DFT results

formula	space group	system	theory	elastic constant C44 [GPa]	Poisson's ratio from the Hill-averaged bulk and shear moduli	longitudinal sound speed in the polycrystalline material [km/s]	aggregate shear-wave velocity V_S [km/s]	Debye temperature derived from elastic moduli [K]
trigonal BeZn3S3Se	P3m1	-	PET-OMAD-S (machine-learned potential)	30.93	0.292	5.427	2.941	368.3
Sc3Sn	Pm-3m	on the lattice of Ti3Sn	r2SCAN	85.93	0.347	6.164	2.981	380.9